Task: estimate the DFT-r2SCAN result for Ba2SrSeO6 in Fm-3m.
Answer: rigidity modulus 60.0 GPa, Young's modulus 154 GPa, Poisson ratio (ν) 0.28, ρ 6.07 g/cm^3, bulk modulus 116 GPa and universal anisotropy 0.45

Q: What does DFT-HSE06 give for CsHgAsO4 in P21/m?
A: The calculated electronic band gap is 3.2 eV.

Task: estimate the DFT-HSE06 result for BaVMo2O8 in P-3m1.
Answer: calculated smallest direct gap 1.80 eV

Task: estimate the r2SCAN+U+rVV10 result for K2CdMnCl6 in Fm-3m.
Answer: formation enthalpy -1.8 eV/atom